DFT results

HSE06 + SOC predicts that hole transport in PbZrS3 (Pnma) has a Seebeck coefficient at 300 K (doping 1e+18 per cm³) of 533 μV/K, a Seebeck coefficient at 300 K (doping 1e+19 per cm³) of 337 μV/K, a Seebeck coefficient at 300 K (doping 1e+20 per cm³) of 157 μV/K and a Seebeck coefficient at 300 K (doping 1e+21 per cm³) of 35 μV/K.